First-principles data

Within HSE06 on r²SCAN+rVV10 geometries, a 180° domain wall of (010) orientation in HfO2 in its polar orthorhombic Pca2_1 structure (local Pbca wall (tetragonal reversed, polar layers in register), a/b strain 0%/-3%) (remark: not checked against measurements) is found to have a domain wall energy of -59.6 mJ/m² and a DW motion barrier for a uniform one-step displacement of the whole wall, O confined to its cation tetrahedron of 594.8 mJ/m².